Simulation summary

Ti-Nb-Cu-Zn compound Ti2Nb2CuZn (Pmma) by DFT-r2SCAN => mass density 7.14 g/cc, cohesive energy 4.67 eV/atom, total DOS at the Fermi energy 0.857 per eV per atom
lithium yttrium sulfide LiYS2 (R-3m) by DFT-r2SCAN => mass density 3.25 g/cc, formation energy with respect to competing phases -46 meV/atom, cohesive energy 5.02 eV/atom
thallium bismuth oxide TlBiO2 (P21/m) by r2SCAN+rVV10 => mass density 9.23 g/cc, formation energy with respect to competing phases 9 meV/atom, cohesive energy 3.75 eV/atom
Zr-Pt compound Zr5Pt3 (P63/mcm) by DFT-r2SCAN => mass density 10.86 g/cc, formation energy with respect to competing phases 16 meV/atom, cohesive energy 6.59 eV/atom, total DOS at the Fermi energy 0.97 per eV per atom
cesium neodymium niobium oxide CsNdNb2O7 (Pmc21) by DFT-r2SCAN => mass density 5.66 g/cc, formation energy with respect to competing phases 13 meV/atom
calcium gold arsenide CaAuAs (P63/mmc) by DFT-PBE => mass density 7.53 g/cc, formation energy with respect to competing phases -117 meV/atom, cohesive energy 3.52 eV/atom, total DOS at the Fermi energy 0.04 per eV per atom
BaZnO2 (P3121) by DFT-r2SCAN => mass density 5.80 g/cc, formation energy with respect to competing phases -11 meV/atom, cohesive energy 4.56 eV/atom
BiI2O6Cl (C2) by vdW-DF3-opt2 => mass density 5.59 g/cc